Compound, System, Method, Remark, Result
Ge–O scission in GeH₃-OH by H₃PO₄(aq), "3 further explicit waters, etchant at 1 mol/L, associative path", ωB97M-V/SMD//B3LYP-D4, this method missed its lab check, "reactant complex (RC) electronic energy relative to infinitely separated reactants -42.5 kJ/mol; ΔE_elec of TS1 (Ge–O formation, 2 H transfers) vs. separated reactants 2.3 kJ/mol; electronic energy of the adduct intermediate relative to the separated reactants -4.2 kJ/mol; E_elec(TS2, Ge–O breaking and H transfer) − E_elec(separated reactants) 0.8 kJ/mol"
In–As bond cleavage in In(OH)₂(H₂O)-AsH₂ (a cluster model of InAs) by HBr in aqueous solution, "3 further explicit waters, etchant at 1 mol/L, its parts already together, a path on which the metal first binds the new group", ωB97M-V/SMD//B3LYP-D4, this method missed its lab check; includes the metal's uptake of water; the metal may hold too few waters, "reactant complex (RC) electronic energy relative to infinitely separated reactants -129.9 kJ/mol; ΔE_elec of TS1 (In-Br formation) vs. separated reactants -113.8 kJ/mol; electronic energy of intermediate I1 (bond retained, non-aqua ligand newly attached to the metal) measured from the separated-reactant limit -136.9 kJ/mol; TS2 electronic energy (3 × H transfer, vs. free reactants) -29.0 kJ/mol; electronic energy ΔE of intermediate 2 measured from the isolated reactants, with the bond retained and a new non-aqua ligand on the metal -84.5 kJ/mol; electronic energy of TS3 (In-As bond cleavage) relative to the separated reactants -63.7 kJ/mol"
"silicon nitride Si-N scission by OH⁻ with N(CH₃)₄⁺ (aqueous, cluster model Si(NH₂)₃-NHSiH₃)", "3 further explicit waters, etchant at 1 mol/L, its parts already together, associative path", ωB97M-V/SMD//B3LYP-D4, this method missed its lab check, "reactant complex (RC) electronic energy relative to infinitely separated reactants -43.7 kJ/mol; ΔE_elec of TS1 (Si-O formation) vs. separated reactants 4.6 kJ/mol; relative electronic energy of the first intermediate (adduct, separated reactants = 0) -48.6 kJ/mol; electronic energy of the second saddle point (H transfer) relative to the separated-reactant asymptote -34.8 kJ/mol; relative electronic energy of the second intermediate (adduct, separated reactants set to zero) -67.9 kJ/mol; electronic energy change from the separated reactants to transition state 3 (hydrogen transfer) -8.6 kJ/mol"
aqueous cleavage of the Si-N bond of SiF3-NHSiH3 (a cluster model of silicon nitride) by water (helped by acetic acid), "3 further explicit waters, etchant at 1 mol/L, associative path", ωB97M-V/SMD//B3LYP-D4, this method missed its lab check, "reactant complex (RC) electronic energy relative to infinitely separated reactants -33.0 kJ/mol; relative electronic energy of the first intermediate (adduct, separated reactants = 0) -49.0 kJ/mol; electronic energy of the second saddle point (H transfer) relative to the separated-reactant asymptote -47.4 kJ/mol; relative electronic energy of the second intermediate (adduct, separated reactants set to zero) -59.9 kJ/mol; electronic energy of TS3 (2 H transfers) relative to the separated reactants -34.4 kJ/mol; ΔE_elec of the adduct intermediate Int3 vs. separated reactants -83.2 kJ/mol"
Si–H bond scission in SiF₃-H by F⁻(aq), "3 further explicit waters, etchant at 1 mol/L, associative path", ωB97M-V/SMD//B3LYP-D4, this method missed its lab check, "reactant complex (RC) electronic energy relative to infinitely separated reactants -19.6 kJ/mol; relative electronic energy of the first intermediate (adduct, separated reactants = 0) -99.4 kJ/mol; Eel(TS2, Si–O forming) − Eel(separated reactants) -84.9 kJ/mol; relative electronic energy of the second intermediate (adduct, separated reactants set to zero) -99.2 kJ/mol; electronic energy of the third transition state relative to the separated reactants (Si-H breaks and 3 H transfers) -29.1 kJ/mol; product complex (PC) electronic energy relative to infinitely separated reactants -161.3 kJ/mol"
"SiH₂-Si + OH⁻ reaction in water (Si–Si cleavage, (100)-like edge of the H-capped Si10 cage)", "3 further explicit waters, etchant at 1 mol/L, associative path", ωB97M-V/SMD//B3LYP-D4, this method missed its lab check, "reactant complex (RC) electronic energy relative to infinitely separated reactants -24.1 kJ/mol; ΔE_elec of TS1 (Si-O formation) vs. separated reactants -19.6 kJ/mol; relative electronic energy of the first intermediate (adduct, separated reactants = 0) -47.6 kJ/mol; electronic energy of TS2 (Si–Si bond cleavage) relative to separated reactants -22.7 kJ/mol; ΔEel(separated reactants → IM2, bond broken and new group on the central atom) -48.2 kJ/mol; electronic energy change from the separated reactants to transition state 3 (hydrogen transfer) -25.1 kJ/mol"
the aqueous cleavage of the Si-O bond of Si(OH)3-OPO(OH)2 (a cluster model of phosphosilicate glass) by water, "3 further explicit waters, in pure water, associative path", ωB97M-V/SMD//B3LYP-D4, this method missed its lab check, "reactant complex (RC) electronic energy relative to infinitely separated reactants -78.1 kJ/mol; ΔE_elec of TS1 (Si-O formation) vs. separated reactants -45.4 kJ/mol; relative electronic energy of the first intermediate (adduct, separated reactants = 0) -48.4 kJ/mol; electronic energy of the second saddle point (H transfer) relative to the separated-reactant asymptote -30.2 kJ/mol; relative electronic energy of the second intermediate (adduct, separated reactants set to zero) -41.0 kJ/mol; electronic energy of TS3 (Si-O bond cleavage) relative to the separated reactants -38.4 kJ/mol"
the aqueous cleavage of the Si-O bond of Si(OH)2F-OSiH3 (a cluster model of SiO2) by acid hydrolysis with H3O⁺, "6 further explicit waters, etchant at 1 mol/L, associative path", ωB97M-V/SMD//B3LYP-D4, "this method missed its lab check; probably too high, as the hydronium must stay beside the bond", "reactant complex (RC) electronic energy relative to infinitely separated reactants -49.2 kJ/mol; ΔE_elec of TS1 (Si-O formation) vs. separated reactants -24.6 kJ/mol; relative electronic energy of the first intermediate (adduct, separated reactants = 0) -37.6 kJ/mol; electronic energy of the second saddle point (H transfer) relative to the separated-reactant asymptote -18.4 kJ/mol; relative electronic energy of the second intermediate (adduct, separated reactants set to zero) -18.3 kJ/mol; electronic energy of TS3 (2 H transfers) relative to the separated reactants -10.2 kJ/mol"